First-principles data

When ZnPtTi in #164 is calculated with DFT (r2SCAN), the mass density is 11.19 g/cm^3, the ⟨d_NN⟩ is 2.614 angstrom, the unit-cell edge length a is 4.419 angstrom, the cell parameter along the c axis is 5.409 angstrom and the mean bond length between the Pt site and its 14 nearest neighbours is 2.946 angstrom.
We ran DFT (LDA) on HgCd₅Se₆ in #156 and found that its enthalpy of formation is -0.47 eV atom⁻¹.